compound; space group; system; functional; remark; result
zincblende Si0.5Ge0.5; -; Cu interstitial (Cu_i), ordered alloy, lowest-energy configuration for each charge state; HSE06; not checked against measurements; "change in defect formation energy at -1.5% volumetric strain under hydrostatic deformation, charge state +1, Fermi level at the VBM 64 meV; change in defect formation energy at +1.5% volumetric strain under hydrostatic deformation, charge state +1, Fermi level at the VBM -60 meV; formation enthalpy change of the defect in charge state +1 with -2% equibiaxial strain in the (001) plane, Fermi energy at the valence-band edge 206 meV; formation enthalpy change of the defect in charge state +1 with +2% equibiaxial strain in the (001) plane, Fermi energy at the valence-band edge 66 meV; strain-induced shift in formation energy for charge state q = +1 with EF at the valence band maximum, uniaxial stress along [110], ε = -1% 96 meV; strain-induced shift in formation energy for charge state q = +1 with EF at the valence band maximum, uniaxial stress along [110], ε = +1% 15 meV"
Mg-substituted wurtzite ZnO (25% cation-site substitution); -; zero stress, one Zn36Mg12O48 SQS supercell, best unconstrained minimum-energy path found for switching 48 f.u.; HSE06 on r2SCAN+rVV10 geometries; not checked against measurements; ferroelectric switching barrier 53.0 meV per formula unit
the reaction CH2CH* → CH2* + CH* on Si-terminated C54-TiSi2(111); -; -; rev-vdW-DF2; -; "length of the breaking C-C bond at the TS 2.20 angstrom; magnitude of the imaginary vibrational wavenumber at the saddle point, slab kept rigid 219 cm^-1; net Bader charge of the adsorbate at the transition state -2.32 e; ZPE correction to the forward barrier -0.07 eV"
α-quartz silica; P3221, no. 154; C–Cu defect pair (C_Si–Cu_i), charge 0, spin 1/2, about C2 symmetry, nucleus: O with 1 C at 1.28 Å and 1 Si at 1.67 Å, 2.82 Å from the atom with the most spin, mean of 2 alike; r2SCAN on HSE06 geometries; the sign means little, as η is near 1; quadrupolar coupling constant χ of oxygen-17 -7.33 MHz